DFT results

compound	symmetry	case	lab value	functional	remark	net moment [μB/atom]
LiFe6Ge4 (0001) surface	R-3m	6.4 Å film	-	PBEsol	doubtful	1.0
Fe2PCl	P4mm	-	-	PBE	-	1.1
Ti2GaSi	-	(010) thin film, about 10 Å thick (on the ordered crystal's own axes), with Ge for the outermost Ga	-	PBE	-	0.2
YCrO3 (001) surface	Pnma	10.4 Å film	-	PBEsol	not the ground state	0.6
CoFe	R-3m	-	CoFe (Pm-3m): saturation moment per atom = 2.4 μB (nearly complete atomic order)	PBE	-	2.0
mattagamite (CoTe2)	-	(010) surface, 12.6 Å film	-	PBEsol	doubtful	0.0
MoMn (100) surface	Cmmm	10.9 Å film	-	PBE	-	0.9
VHfZrNbO8	I-4	-	-	AM05	-	0.2